With transition-state theory on r2SCAN+rVV10, we obtain for tetrakis(dimethylamido)hafnium adsorbed on a full inhibitor layer of (dimethylamino)trimethylsilane (bound by SiMe3(NMe2) → SiC5H14N* + ½ H2; 1.9 per nm²) on clean (111) facet of Ir (surface cell area 1.59 nm², p = 10 Pa) (remark: not checked against measurements; with estimated vibrations) a log₁₀ of the equilibrium fractional surface coverage of the undissociated molecule at 250 °C, reactions excluded of -7.5.
With transition-state theory on r2SCAN+rVV10, we obtain for the reaction C6H17N2Si* → CH2* + C5H15N2Si* at a full inhibitor layer of bis(dimethylamino)dimethylsilane (bound by SiMe2(NMe2)2 → SiC6H17N2* + ½ H2; 2.0 per nm²) on bare Mo(110) (1.54 nm² cell) (remark: this method missed its lab check on layers' densities and losses; with estimated vibrations) an Arrhenius activation energy in the forward direction at 250 °C of 0.22 eV, a log10 of the forward pre-exponential factor (in s⁻¹) at 250 °C of 12.8, a log10(kf/s⁻¹) at 250 °C of 10.7 and a log10 of the forward rate per site in s⁻¹ at 250 °C, ignoring the reverse reaction of 10.7.